First-principles data

Formula  Case  Functional  Result
intermediate in the aqueous oxidation of the Si-As bond of SiH2(OH)-AsH2 (a cluster model of arsenic-doped silicon) by H2O2 with HF  3 further explicit waters, etchant at 1 mol/L, its parts already together, multistep oxidation; at this point: adduct  B3LYP-D4/C-PCM  r(Si–As_leaving) 2.526 Å
second transition state in the aqueous cleavage of the Si-As bond of SiH2(OH)-AsH2 (a cluster model of arsenic-doped silicon) by HF with H3O⁺  3 further explicit waters, etchant at 1 mol/L, its parts already together, associative path; at this point: H transfer  B3LYP-D4/C-PCM  r(Si–As_leaving) 2.396 Å; imaginary frequency magnitude 897 1/cm
second transition state in the aqueous cleavage of the Si-As bond of SiF3-AsH2 (a cluster model of arsenic-doped silicon) by water  3 further explicit waters, in pure water, associative path; at this point: H transfer  B3LYP-D4/C-PCM  r(Si–As_leaving) 2.379 Å; imaginary frequency magnitude 470 1/cm